Computed values

- KFe₂Ti₄O₁₁(OH) in C2/m, #12: r²SCAN+U elastic shear modulus 54 GPa, elastic modulus (E) 139 GPa